Calculations on ordered Hf0.8Ti0.2N (space group R-3m, no. 166) with r2SCAN meta-GGA yield a bulk modulus of 278 GPa.
Calculations on C28H22N2Nd2O18 (space group P-1, no. 2) with r²SCAN+rVV10 yield a formation enthalpy of -0.75 eV atom⁻¹.
With r2SCAN meta-GGA, we obtain for 119Sn Mössbauer spectroscopy of BaPdAuSn2 (space group P4/nmm, no. 129) an average Mössbauer isomer shift (IS) referenced to CaSnO3 or SnO2 of 2.04 mm/s.
Calculations on MgPdSn (space group Pnma, no. 62) with r2SCAN meta-GGA yield a formation enthalpy of -0.46 eV atom⁻¹.
Calculations on CaLaCu2 (space group Amm2, no. 38) with r2SCAN meta-GGA yield a volume of 24.3 Å³ per atom.
Calculations on Ca2ScPuN4 (space group P2/m, no. 10) with r2SCAN meta-GGA yield a formation enthalpy of -1.53 eV atom⁻¹.
With r2SCAN meta-GGA, we obtain for Y8PSe3S4 (space group R-3m, no. 166) an yttrium 4d occupation number per atom of 2.2, a phosphorus 3p occupation number per atom of 3.9, an E_F-referenced center of mass of the occupied P 3p partial DOS of -3.60 eV, a selenium 4p occupation number per atom of 4.7, an E_F-referenced center of mass of the occupied Se 4p partial DOS of -4.98 eV and a sulfur 3p occupation number per atom of 4.6.
With r²SCAN+rVV10, we obtain for SrCuSb2 (space group P4/nmm) a copper 3d occupation number per atom of 9.8, an E_F-referenced center of mass of the occupied Cu 3d partial DOS of -3.15 eV, an antimony 5s occupation number per atom of 1.8, an E_F-referenced center of mass of the occupied Sb 5s partial DOS of -9.16 eV, an antimony 5p occupation number per atom of 4.0 and an E_F-referenced center of mass of the occupied Sb 5p partial DOS of -2.46 eV.
Calculations on C8H16N6O6S2 (space group P-1, no. 2) with HSE06 hybrid DFT yield a theoretical electronic band gap of 5.33 eV.
With r2SCAN meta-GGA, we obtain for YAg6O8Cl (space group Fm-3m, no. 225) an Ag 4d partial density of states at the Fermi level per eV per Ag atom of 0.66, an Y 4d partial density of states at the Fermi level per eV per Y atom of 0.13, a Cl 3p partial density of states at the Fermi level per eV per Cl atom of 0.15 and an O 2p partial density of states at the Fermi level per eV per O atom of 0.58.
With r2SCAN meta-GGA, we obtain for LaScGe2 (space group Pnma) a formation enthalpy of -0.86 eV atom⁻¹.
With r2SCAN meta-GGA, we obtain for Y4GaGeN (space group Cmcm, no. 63) a shortest Y–N distance of 2.29 Å, a shortest Y–Ga distance of 2.97 Å and a shortest Y–Ge distance of 2.98 Å.
With r2SCAN meta-GGA, we obtain for AgMgIrF6 (space group P-31c, no. 163) a shortest Mg–F distance of 2.00 Å, a shortest Ir–F distance of 2.02 Å and a shortest Ag–F distance of 2.45 Å.
With r2SCAN meta-GGA, we obtain for Ba2Rh2Si (space group C2/c, no. 15) a C46 of 5.4 GPa.
Calculations on Mg2MnTiN4 (space group P2/m, no. 10) with r²SCAN shifted to the HSE06 gap yield a refractive index n (λ → ∞) of 3.07, a clamped-ion dielectric permittivity ε(∞) of 9.44, an optical constant n at 589 nm of 3.59, a birefringence in the long-wavelength limit of 0.493, a birefringence at 589 nm of 0.875 and a direct absorption edge (α = 1 μm⁻¹) of 2.29 eV.
Calculations on Li2SrZn2Ge2 (space group R-3m) with r2SCAN meta-GGA yield a maximum ρλ over the transport axes of 56.0 ×10⁻¹⁶ Ω m².
With r2SCAN meta-GGA, we obtain for NbNi4Au (space group F-43m) an EFG tensor eigenvalue V_zz for Nb of 0.00 ×10²¹ V/m², an EFG tensor eigenvalue V_zz for Ni of -3.34 ×10²¹ V/m², a Ni quadrupolar asymmetry parameter η_Q of 0.00, a Ni quadrupolar coupling constant C_Q (absolute value) of 13.1 MHz, a highest NQR transition frequency for Ni of 6.54 MHz and an EFG tensor eigenvalue V_zz for Au of 0.00 ×10²¹ V/m².
Calculations on Zr5Mn (space group P4/mmm, no. 123) with r2SCAN meta-GGA yield a formation enthalpy of 0.03 eV atom⁻¹.
With r²SCAN+U, we obtain for Cs2CrCl5·4H2O (space group C2/c, no. 15) an EFG tensor eigenvalue V_zz for Cs of -1.59 ×10²¹ V/m², a Cs quadrupolar asymmetry parameter η_Q of 0.32, a Cs quadrupolar coupling constant C_Q (absolute value) of 0.132 MHz, a highest NQR transition frequency for Cs of 0.028 MHz, an EFG tensor eigenvalue V_zz for Cr of 1.12 ×10²¹ V/m² and a Cr quadrupolar asymmetry parameter η_Q of 0.88.
With r²SCAN+U, we obtain for NiRhF6 (space group R-3) a hydrostatic pressure coefficient of the energy gap of -8.3 meV/GPa, a theoretical dE_g/d ln V of 0.35 eV, a theoretical direct-gap volume deformation potential a_V of 0.38 eV, a volume scaling exponent of the magnetic moment of 0.00 and a K of 42.7 GPa.
Calculations on Ag3Te2 (space group P-421m, no. 113) with r²SCAN+rVV10 yield a C11 of 58.5 GPa, a C12 of 37.8 GPa, a C13 of 55.9 GPa, a C33 of 80.7 GPa, a C44 of 11.2 GPa and a C66 of 13.3 GPa.
With r2SCAN meta-GGA, we obtain for Ca2Cu4AlSi3 (space group P-4m2, no. 115) a C11 of 181 GPa, a C12 of 31.9 GPa, a C13 of 73.9 GPa, a C33 of 154 GPa, a C44 of 61.1 GPa and a C66 of 49.9 GPa.
Calculations on FeF4 (space group P21/c, no. 14) with r²SCAN+U+rVV10 yield a C46 of -18.2 GPa.
Calculations on Mg7Rh2In2 (space group Immm, no. 71) with r2SCAN meta-GGA yield an imaginary part of the interband dielectric function at 3 eV of 14 and an imaginary part of the interband dielectric function at 5 eV of 3.8.